| crystal | symmetry | method | K_0 [GPa] |
|---|---|---|---|
| Cu4Ge4Li7Mg | P-43m | GGA-PBEsol | 69 |
| MoO4Si | Cc | r2SCAN+U | 209 |
| Ba7Cu8K8O15 | Pm | r2SCAN+U | 53 |
| Cu3Au-type TiZn3 | - | r²SCAN | 112 |